According to r²SCAN, trimanganese tellurate (space group R-3) has a density of 5.36 g/cm³, an energy above competing phases of 125 meV/atom and a cohesive energy of 4.58 eV/atom. As measured, it has a density of 5.19 g/cm³ (Mg3TeO6 type, pycnometry).